SrNbAsS6 (P312); DFT-LDA; calculated band gap Eg 0.00 eV
Ge2SiN4 (P21/m), biaxially strained by -1.5% in the (001) plane; PBE0@PBE; calculated band gap Eg 5.34 eV
VSn3S6Se2 (P2/m), +1.6% biaxial strain in the (001) plane; PBE+D3(BJ); calculated band gap Eg 0.00 eV
SiSn (Cm), uniaxial [010] strain of +1.5%; DFT (PBE); calculated band gap Eg 0.00 eV